Simulation summary

According to LAK on r²SCAN geometries, a Ga atom (bonded to 4 O; 2.44 Å from the defect) at an O vacancy holding two H (charge 0; as two H on metals; the missing O was bonded to 3 Ga; nearest metals Ga at 1.6 Å, Ga at 2.1 Å, Ga at 2.8 Å, Ga at 2.9 Å and Zn at 3.3 Å) in amorphous InGaZnO4 (cooled at 3 K/ps) (remark: such values missed their lab check; a learned potential made the glass; includes a lasting rearrangement of the glass) has a ⁷¹Ga quadrupole coupling constant (C_Q) of 23.7 MHz.